Calculated properties

| Crystal | Case | Method | Remark | Surface segregation energy from a substitutional site in bulk NiSi2 to the TiN fracture surface (negative if favorable) [eV] |
|---|---|---|---|---|
| substitutional Al on the Ni site at the coincidence-site-lattice interface between Si-terminated NiSi2(111) and N-terminated TiN(111) | one solute atom per 0.88 nm², with TiN strained -2.8% and -2.8% to fit a 7:12 surface-cell match at 10.9° rotation | r2SCAN | not checked against measurements; an idealized interface, with no sites tried inside the TiN; may not be fully relaxed; the conductor would break within itself first; the fracture surfaces are metastable | -2.78 |